Computed values

orthorhombic SnGe$_{2}$N$_{4}$ (space group Imma), +0.5% equibiaxial strain in (010)
functional: HSE
calculated bandgap: 2.0 eV

rhombohedral MgLa$_{2}$SnO$_{6}$ (space group R$\bar{3}$), uniaxial strain ε = +0.8% along [0001]
functional: HISS
atomic volume: 13 Å³/atom

orthorhombic HfGe$_{2}$TiO$_{8}$ (space group Cmm2)
functional: LDA
formation enthalpy: -2.8 eV per atom

rhombohedral In$_{3}$Te (space group R$\bar{3}$m)
functional: r²SCAN
DOS near E$_{F}$ (about ±0.2 eV): 0.384 states/eV per atom
mean magnitude of the group velocity on the Fermi surface: 9.569 10⁵ m/s
ħω_p (directional average): 5.968 eV
c-axis Drude plasma frequency: 6.206 eV
⟨ρλ⟩ (orientational average): 14.75 10⁻¹⁶ Ω m²
ρλ figure of merit for basal-plane transport: 15.55 10⁻¹⁶ Ω m²

orthorhombic LaNiB$_{2}$ (space group Amm2)
functional: PBEsol+SOC
DOS near E$_{F}$ (about ±0.4 eV): 0.586 states/eV per atom

tetragonal Sr$_{3}$CaCu$_{2}$ (space group P4/mmm)
functional: GGA-PBEsol
atomic volume: 32 Å³/atom

V2Mo (space group Fmmm)
functional: r²SCAN
atomic volume: 14 Å³/atom

trigonal RbCsPtC$_{2}$ (space group P3m1)
functional: PET-MAD-S 1.6 (machine-learned potential)
atomic volume: 27 Å³/atom

trigonal ZrSn$_{2}$Se$_{4}$Te$_{2}$ (space group P3m1)
functional: rVV10
remark: without LO-TO splitting
highest Γ-point phonon frequency: 222 1/cm

hexagonal HfZrNbN$_{3}$ (space group P6$_{3}$mc)
functional: OFR2
calculated bandgap: 0.0 eV

tetragonal Y$_{5}$LiS$_{8}$ (space group I$\bar{4}$)
functional: GGA-PBEsol
atomic volume: 20 Å³/atom

hexagonal La$_{2}$PdNiSb$_{2}$ (space group P$\bar{6}$m2)
functional: GAM
remark: doubtful: it relaxed to a cell whose proportions differ from the given one's by over 8%
formation enthalpy: -0.7 eV per atom

orthorhombic Al$_{5}$P$_{3}$As$_{2}$ (space group Imm2)
functional: GGA-PBEsol
remark: without LO-TO splitting
highest Γ-point phonon frequency: 436 1/cm

TiPtGe (space group P63mc)
functional: LDA
atomic volume: 16 Å³/atom

orthorhombic W$_{3}$Ti (space group Ama2), using the W$_{3}$Mo cell parameters
functional: TPSS
remark: doubtful
DOS near E$_{F}$ (about ±0.2 eV): 0.909 states/eV per atom

rhombohedral Pb$_{5}$S$_{4}$Se (space group R$\bar{3}$m)
functional: PET-OMAD-S (machine-learned potential)
atomic volume: 26 Å³/atom

NaZnAs (space group P63mc)
functional: PET-OMat-S (machine-learned potential)
formation enthalpy: -0.4 eV per atom

KNa2TlBrCl3 (space group Pm), -1.5% biaxial strain in the (001) plane
functional: r²SCAN
remark: without LO-TO splitting
highest Γ-point phonon frequency: 182 1/cm

monoclinic CsRbIn$_{2}$I$_{6}$ (space group Cm)
functional: r²SCAN
G$_{H}$: 1.73 GPa
Young's modulus E in the Hill approximation: 4.54 GPa
ν$_{H}$: 0.309
polycrystalline longitudinal elastic wave velocity v$_{l}$: 1.305 km s⁻¹
v$_{t}$ (polycrystal): 0.686 km s⁻¹

ScPdSn (space group F-43m)
functional: r²SCAN
resistivity ρ at 300 K: 31 μΩ·cm

Ba2LaAuO6 (space group Fm-3m)
functional: HLE16
calculated bandgap: 1.5 eV

tetragonal Ta$_{2}$W$_{2}$Mo (space group I4mm), uniaxial strain ε = +3% along [100]
functional: r²SCAN
DOS near E$_{F}$ (about ±0.2 eV): 0.501 states/eV per atom
energy difference ΔE with respect to the unstrained lattice: 14.66 meV atom⁻¹
σ$_{uniaxial}$ (tensile > 0): 9.137 GPa

Mg6Cu2AuBi3 (space group Immm)
functional: HSE
remark: without LO-TO splitting
highest Γ-point phonon frequency: 248 1/cm

Pt2SSe2Te (space group P3m1)
functional: r²SCAN+rVV10
atomic volume: 22 Å³/atom